Calculated properties

Q: What does AMSET in r²SCAN with spin-orbit coupling give for CsInO2 (space group R-3m) (temperature: 300, carriers: electrons, doping: 20)?
A: The electron mobility at room temperature (AMSET) is 73 cm²/(V s), the thermopower from AMSET at room temperature for electron doping of 10²⁰ cm⁻³ is -46 μV K⁻¹ and the n-type PF_max at room temperature calculated with AMSET is 3.3 μW/(cm K²).

Task: estimate the AMSET in r²SCAN with spin-orbit coupling result for LuSnSbO6 (space group P312) (temperature: 300, carriers: electrons, doping: 19).
Answer: electron mobility at room temperature (AMSET) 86 cm²/(V s), thermoelectric power from AMSET for 10¹⁹ electrons/cm³ at room temperature -142 μV K⁻¹ and n-type PF_max at room temperature calculated with AMSET 3.2 μW/(cm K²)